DFT results

According to r²SCAN, Ti4CrMn5 (space group P4/mmm) has a magnetic moment of 0.4 μB per atom.
According to r²SCAN, NiPd5S (space group P4/mmm) has a magnetic moment of 0.0 μB per atom.
At the r²SCAN level, Fe3Zn (space group P2/m) shows a magnetic moment of 1.9 μB per atom.
According to r²SCAN, LiGd3S4 (space group Pm-3m) has a magnetic moment of 0.0 μB per atom.
According to r²SCAN, Nb6FeSn (space group Pm-3) has a magnetic moment of 0.0 μB per atom.
According to r²SCAN, Na2UHfSe4 (space group P2/m) has a magnetic moment of 0.0 μB per atom.
According to r²SCAN, ScCo6P4 (space group P-6m2) has a magnetic moment of 0.0 μB per atom.
At the r2SCAN+U level, PbMn3(BO3)4 (space group R32) shows a magnetic moment of 0.6 μB per atom.
At the r2SCAN+U level, Ti9O17 (space group P-1) shows a magnetic moment of 0.0 μB per atom.
According to r²SCAN, Ti2CuGa (space group P4/mmm) has a magnetic moment of 0.0 μB per atom.
At the r²SCAN level, NaCu2(SO4)2(OH)·H2O (space group Cm) shows a magnetic moment of 0.0 μB per atom.
According to r²SCAN, CeGdO2S (space group P3m1) has a magnetic moment of 1.2 μB per atom.
According to r2SCAN+U, CeUO4 (space group R-3m) has a magnetic moment of 0.0 μB per atom.
According to r²SCAN, V2Ni9Al (space group P4/mmm) has a magnetic moment of 0.0 μB per atom.
At the r2SCAN+U level, CuMgP4O12 (space group C2/c) shows a magnetic moment of 0.1 μB per atom.
At the r²SCAN level, Sr2PbPuO6 (space group P21/c) shows a magnetic moment of 0.0 μB per atom.